Q: What does r2SCAN+rVV10 give for Cmc21 Al4CO4(110)/P-3m1 La2O2S(0001)?
A: The W_sep is 1.58 J/m², the minimum interfacial distance is 1.79 Å and the dipole potential step across the interface is 1.47 eV.

Task: estimate the r2SCAN+rVV10 result for P63/m LaBr3(10-11)/C2/c V2Se9(110).
Answer: W_sep 0.27 J/m², minimum interfacial distance 2.93 Å and dipole potential step across the interface 0.37 eV